compound; symmetry; functional; Debye temperature from elastic constants [K]
Sr₂AsCl; R-3m, no. 166; DFT-HSE06; 224.2
Ru₆AgPt; P2/m, no. 10; DFT-HSE06; 466.4